r2SCAN+rVV10 predicts that the reaction Ru(EtCp)2 → C14H17Ru* + H* (by C-H scission; Ru(EtCp)2 = bis(ethylcyclopentadienyl)ruthenium) at a full inhibitor layer of bis(dimethylamino)dimethylsilane (bound by SiMe2(NMe2)2 → SiC6H17N2* + ½ H2; 0.7 per nm²) on clean Co(0001) (1.47 nm² supercell) (remark: the inhibitors move aside, over an unknown barrier) has a Bader charge of the reacting Co atom at the transition state of 0.00 e, a Bader charge of the reacting C atom at the transition state of -0.35 e and a Bader charge of the reacting H atom at the transition state of -0.02 e.